{"formula": "HfNi5", "sg": "F-43m", "case": "neutral Hf-on-Ni antisite (16-fold site), 24-atom cell, Ni-rich", "xc": "GGA-PBEsol", "defect formation energy [eV]": 0.72}
{"formula": "TlI", "sg": "I4/mmm", "case": "neutral Tl vacancy defect, biaxially strained by +1% in the (001) plane, supercell of 32 atoms, iodine-rich", "xc": "GGA-PBE", "remark": "doubtful", "defect formation energy [eV]": 0.26}
{"formula": "Ta2ZrC3", "sg": "Pmmm", "case": "neutral C vacancy defect (site 1 of 4), vs. pure elements, 24 atoms/cell", "xc": "GGA-PBE", "defect formation energy [eV]": 0.64}
{"formula": "TiHf2CN2", "sg": "Imm2", "case": "neutral B in an interstitial position, vs. pure elements, 30 atoms/cell", "xc": "GGA-PBEsol", "remark": "doubtful: it includes the strain energy of another functional's geometry", "defect formation energy [eV]": 3.44}